TaIrCo2 [P4/mmm]
functional: r²SCAN
lowest optical phonon at the zone centre (negative if imaginary): 128.1 cm⁻¹

SnSiGe2 [P3m1], +3% (0001) biaxial strain, out-of-plane dimension fixed
functional: GFN1-xTB (tight binding)
lowest optical phonon at the zone centre (negative if imaginary): 48.97 cm⁻¹

TiTe2, ultrathin sheet
functional: r²SCAN
lowest optical phonon at the zone centre (negative if imaginary): 97.89 cm⁻¹

Mg2Cd2P2BrCl [C2]
functional: PET-OMAD-S (machine-learned potential)
lowest optical phonon at the zone centre (negative if imaginary): 47.07 cm⁻¹

Ga2TeSe [P-6m2], +1.6% strain applied along the [1-100] axis
functional: PBE+D3(BJ)
lowest optical phonon at the zone centre (negative if imaginary): 19.26 cm⁻¹

In6PN5 [P31m]
functional: PBEsol
lowest optical phonon at the zone centre (negative if imaginary): 74.39 cm⁻¹

VN [P63mc]
functional: r²SCAN
lowest optical phonon at the zone centre (negative if imaginary): 125.2 cm⁻¹

Ca2RuPbO6 [P4/mmm]
functional: MACE-MPA-0 (machine-learned potential)
lowest optical phonon at the zone centre (negative if imaginary): -188.9 cm⁻¹

Mg3Ag2Se4 [P-43m]
functional: PET-OMat-S (machine-learned potential)
lowest optical phonon at the zone centre (negative if imaginary): 36.14 cm⁻¹

Na3PO4 [I-42m]
functional: PBE
lowest optical phonon at the zone centre (negative if imaginary): 132.3 cm⁻¹

Mg2TiSiO6 [R3]
functional: MACE-MPA-0 (machine-learned potential)
lowest optical phonon at the zone centre (negative if imaginary): 218.2 cm⁻¹

NbP [I41md]
functional: PET-OMAD-S (machine-learned potential)
lowest optical phonon at the zone centre (negative if imaginary): 170.8 cm⁻¹

PTaO4 [Cmmm], +2% strain applied along the [010] axis
functional: PET-OMAD-S (machine-learned potential)
lowest optical phonon at the zone centre (negative if imaginary): 147.6 cm⁻¹

KNaZn2F6 [Fm-3m]
functional: PET-OMAD-S (machine-learned potential)
lowest optical phonon at the zone centre (negative if imaginary): -101.5 cm⁻¹

TaVSe5 [Pmm2]
functional: PET-MAD-S 1.6 (machine-learned potential)
lowest optical phonon at the zone centre (negative if imaginary): 22.19 cm⁻¹

chalcopyrite CuInSe2 [I-42d], under an applied pressure of 0.5 GPa
functional: PBE
lowest optical phonon at the zone centre (negative if imaginary): 55.98 cm⁻¹